Calculated properties

AgPtTeO6 (C2/c), (001) surface, ending in half a plane of Ag over 3 O / DFT (r2SCAN) / isotropic part of the surface stress tensor (positive for tension) -0.6 N/m
paralstonite barium calcium carbonate, point defect Hᵢ / DD-RSH-CAM / (1+/1-) transition level above the valence band 5.52 eV / (1+/1-) transition level below the conduction band 3.47 eV